CdAlSbTe (space group R3m, No. 160) by r2SCAN+rVV10 => ΔE<sub>f</sub> -0.2 eV per atom
Lu<sub>17</sub>Al<sub>6</sub>RuO<sub>36</sub> (space group P1, No. 1) by r2SCAN meta-GGA => ΔE<sub>f</sub> -3.6 eV per atom
YMg3Ni (space group P21/m) by r2SCAN+rVV10 => ΔE<sub>f</sub> -0.1 eV per atom
GdB<sub>2</sub>O<sub>4</sub>F (space group P2<sub>1</sub>/c, No. 14) by r2SCAN meta-GGA => ΔE<sub>f</sub> -3.1 eV per atom
BaRh<sub>2</sub>Zn<sub>3</sub> (space group P6/mmm, No. 191) by r2SCAN+rVV10 => ΔE<sub>f</sub> -0.4 eV per atom
Ca<sub>16</sub>Mg<sub>7</sub>FeBi<sub>16</sub> (space group P1, No. 1) by r2SCAN+rVV10 => ΔE<sub>f</sub> -0.9 eV per atom
Zn<sub>7</sub>Pt(O<sub>2</sub>)<sub>8</sub> (space group P-1, No. 2), spin-restricted by r2SCAN meta-GGA => ΔE<sub>f</sub> -0.7 eV per atom
spinel MgSc<sub>2</sub>S<sub>4</sub> by r2SCAN meta-GGA => ΔE<sub>f</sub> -2.1 eV per atom
Gd2CoAl4Ge2 (space group I4/mmm) by r2SCAN meta-GGA => ΔE<sub>f</sub> -0.7 eV per atom
CF-type CaAl<sub>2</sub>O<sub>4</sub> by HSE06 hybrid DFT => ΔE<sub>f</sub> -3.1 eV per atom [measured: CaAl2O4 (orthorhombic): formation enthalpy -2326 kJ/mol]
MnIn24As7Te24 (space group P1) by r2SCAN+rVV10 => ΔE<sub>f</sub> -0.3 eV per atom
Pd<sub>3</sub>Ag<sub>4</sub> (space group Immm, No. 71) by r2SCAN meta-GGA => ΔE<sub>f</sub> -0.1 eV per atom
Sr14Nb6O29 (space group P1) by HSE06 hybrid DFT => ΔE<sub>f</sub> -3.0 eV per atom
La2YO3 (space group C2/m) by r2SCAN+rVV10 => ΔE<sub>f</sub> -3.2 eV per atom
ZrSi<sub>2</sub>O<sub>6</sub> (space group C2/c, No. 15) by HSE06 hybrid DFT => ΔE<sub>f</sub> -3.1 eV per atom
C40 NbSi<sub>2</sub> (space group P6<sub>2</sub>22, No. 180) by OFR2 => ΔE<sub>f</sub> -0.5 eV per atom [measured: formation enthalpy -0.4771 eV/atom (hexagonal, 298 K)]
SrAgO2 (space group C2/m) by HSE06 hybrid DFT => ΔE<sub>f</sub> -1.4 eV per atom
YAg4Ga3(SO4)8 (space group C2/m) by r2SCANh => ΔE<sub>f</sub> -1.6 eV per atom
ordered Hf<sub>0.5</sub>Ti<sub>0.5</sub>N (space group R-3m, No. 166) by r2SCAN+rVV10 => ΔE<sub>f</sub> -2.0 eV per atom
MgZnSnO<sub>4</sub> (space group P4<sub>1</sub>22, No. 91) by HSE06 hybrid DFT => ΔE<sub>f</sub> -2.0 eV per atom
HoGa2 (space group P6/mmm) by r2SCAN meta-GGA => ΔE<sub>f</sub> -0.8 eV per atom
CsZnP (space group P6<sub>3</sub>/mmc, No. 194) by r2SCAN meta-GGA => ΔE<sub>f</sub> -0.5 eV per atom
Rh3Se8 (space group R-3) by r2SCAN meta-GGA => ΔE<sub>f</sub> -0.5 eV per atom
Ta<sub>3</sub>W<sub>13</sub> (space group Pm-3m, No. 221) by r2SCAN meta-GGA => ΔE<sub>f</sub> -0.1 eV per atom
Cd<sub>2</sub>TeO<sub>5</sub> (space group P2<sub>1</sub>/c, No. 14) by r2SCAN meta-GGA => ΔE<sub>f</sub> -1.3 eV per atom
RhTi7Si8O28 (space group C2) by r2SCAN+U => ΔE<sub>f</sub> -3.0 eV per atom
PtAg<sub>5</sub> (space group P-62m, No. 189) by r2SCAN meta-GGA => ΔE<sub>f</sub> 0.0 eV per atom
CoPt<sub>4</sub> (space group I4/mmm, No. 139) by r2SCAN meta-GGA => ΔE<sub>f</sub> -0.1 eV per atom
Hf<sub>4</sub>AlP (space group I422, No. 97) by r2SCAN meta-GGA => ΔE<sub>f</sub> -0.8 eV per atom
Y(SH)2Cl (space group P21/m) by r2SCAN+rVV10 => ΔE<sub>f</sub> -1.4 eV per atom
Y4AsTe3 (space group Cmmm) by r2SCAN meta-GGA => ΔE<sub>f</sub> -1.6 eV per atom
Pt<sub>4</sub>Cu<sub>5</sub> (space group I4/mmm, No. 139) by r2SCAN meta-GGA => ΔE<sub>f</sub> -0.1 eV per atom